DFT results

| formula | case | method | elapsed time t at peak PE [fs] | distance of the primary knock-on atom (PKA) from its initial position when the potential energy is highest [Å] | d$_{min}$(N–N) reached in the cell [Å] | minimum N–O pair separation r$_{min}$ attained in the simulation box [Å] | minimum N–Si pair separation r$_{min}$ attained in the simulation box [Å] | d$_{min}$(O–O) reached in the cell [Å] |
|---|---|---|---|---|---|---|---|---|
| Si$_{2}$N$_{2}$O | N primary knock-on atom (PKA), sinoite structure, c < b < a, PKA bonded to 3 Si, 200-atom supercell, 0 K, recoil along [-0.36 -1 0.1], 69° from the direction to a bonded neighbor, impact parameter 0.2 Å with the O atom 4.1 Å ahead, single trajectory, PKA energy 17.2 eV | r2SCAN molecular dynamics | 53.7 | 3.15 | 2.16 | 1.41 | 1.54 | 2.48 |